First-principles data

otherwise H-covered Si(110), band of the Si-H stretch of SiH bonded to Ge (one mode per cell) at the reacting site after the step SiH2Cl* → SiH* + HCl(g) (at two bonded surface atoms (Ge-SiH2Cl and Ge-H)), 1.3 nm² cell; rev-vdW-DF2 (remark: the product may have lower forms); average interatomic distance in the bonds that stretch 1.539 Å
hydroxylated α-Al2O3(0001) surface with 15.3 bridging OH groups per nm², band of the symmetric C-H stretch of CH3 bonded to O (3 modes per cell) at the reacting site after the step O-H* + Hf(OMe)4 → O-Hf(OMe)3* + MeOH, 1.4 nm² per periodic cell; rev-vdW-DF2 (remark: the product may have lower forms); average interatomic distance in the bonds that stretch 1.109 Å
alpha-cristobalite SiO2(101) with mixed OSiMe3/OH termination (2.4 and 2.4 groups/nm², respectively), band of the symmetric Si-C stretch of CH3 bonded to Si (mixed with the motion of the slab's own bonds; 4 modes per cell), 1.6 nm² per periodic cell; PBEsol (remark: one of several forms of this termination); average interatomic distance in the bonds that stretch 1.865 Å
bare Mo(110), band of the symmetric Mo-N stretch of NH2 bonded to two Mo (mixed with the skeletal bend at Mo bonded to 10 Mo and N; one mode per cell) at the reacting site after the step NH3 → NH2* + H* (NH3 dissociates at a bond to H), 1.1 nm² cell; PBEsol (remark: the product may have lower forms); average interatomic distance in the bonds that stretch 2.153 Å